{"compound": "HfOs", "space_group": "Pm-3m", "system": "temperature: 1300", "method": "self-consistent phonons (a learned potential corrected by r2SCAN, on DFT's structure as the potential relaxed it when warm)", "SCPH lowest static phonon frequency of the superlattice at 1300 K with an interatomic potential corrected to the r2SCAN level [cm^-1]": 56, "lowest static phonon frequency among unit-cell-doubling modes at 1300 K from SCPH using an r²SCAN-corrected interatomic potential [cm^-1]": 102, "static-limit frequency of the softest q = 0 optical phonon at 1300 K from SCPH with a machine-learned force field corrected to r²SCAN [cm^-1]": 147, "SCPH anharmonicity parameter σ at T = 1300 K with quantum nuclear motion, using an interatomic potential corrected to the r2SCAN level": 0.21, "V(1300 K) from SCPH with an ML potential corrected to r²SCAN [Å³/atom]": 17.47, "vibrational free energy F_vib at T = 1300 K (SCPH, r²SCAN-corrected ML potential) [meV/atom]": -623.6}